Computed values

At the HSE06-D3(BJ)//r2SCAN+rVV10 level, the reaction [C2H3O2]* + Ru(dmpd)2 → dmpd* + [C2H3O2]Ru(dmpd) (Ru(dmpd)2 = bis(2,4-dimethylpentadienyl)ruthenium) at a full inhibitor layer of acetic acid (bound by AcOH + OH* → C2H3O2* + H2O; 0.7 per nm²) on amorphous SiO2 with a methylated surface, used as a model of SiOCH, having 2.8 Si-CH3 and 1.4 OH per square nanometer (slab cell with a surface area of 1.45 nm²) (remark: not checked against measurements; one patch of a glass that a learned potential made; the slab may have a lower form) shows a reaction energy (from the separated reactants to the separated products) of 1.50 eV.
According to r2SCAN ΔSCF on r2SCAN+rVV10 geometries, a C atom (in C2H6N; bonded to 3 H and N; one of 2 alike) of reacted Ti(NMe2)4 (split into C6H18N3Ti (on O and Zn) and C2H6N (on Ga)) on bare amorphous InGaZnO4 (coverage 0.86 per nm²) (remark: not checked against measurements; one small patch, and a learned potential made the glass; other products may be lower) has a core-level C 1s binding-energy shift (relative to C bonded to 3 H and N in gaseous Ti(NMe2)4) of 0.29 eV, an initial-state part of the C 1s shift (relative to C bonded to 3 H and N in gaseous Ti(NMe2)4) of 1.30 eV and a final-state (screening) part of the C 1s shift (relative to C bonded to 3 H and N in gaseous Ti(NMe2)4) of -1.01 eV.